DFT results

With MACE-MPA-0 (machine-learned potential), we obtain for Cd3SSe3Zn in P3m1, trigonal (+1.5% uniaxial deformation along [1-100], cell otherwise fixed) a strain-induced change in total energy of 1.122 meV/atom and a uniaxial stress (tension positive) of 0.862 GPa. Calculations on In4Mn4Nb3Ta5 in I4mm, tetragonal (7.5 GPa) with LDA yield an atomic volume of 16 Å³/atom. Calculations on LaCuGe in P-6m2 (+1.5% biaxial strain in the (0001) plane, other dimensions held) with WC yield a density of states within about 0.2 eV of the Fermi energy of 0.668 states/eV per atom, a mean Fermi speed of 2.541 10⁵ m/s, a strain-induced change in total energy of 6.628 meV/atom and an avg. in-plane stress (+ = tension) of 3.174 GPa. Calculations on Al2Pd in Fm-3m, cubic (16 GPa) with HISS+SOC yield a calculated band gap of 0.0 eV. Calculations on BiPd5 in Cmme, orthorhombic with LAK yield a density of states within about 0.4 eV of the Fermi energy of 0.659 states/eV per atom. With r2SCAN, we obtain for GeO6Sr2V in Fm-3m, cubic ([001]–[110] shear strain: +0.75%) a magnetic moment of 0.1 μ_B/atom. With r2SCAN, we obtain for Ba3Nb4O15Pb2 in P3m1, trigonal a calculated band gap of 3.1 eV. Calculations on C7GeSi6Sn2 in R3m, rhombohedral with PBEsol yield an atomic volume of 13 Å³/atom.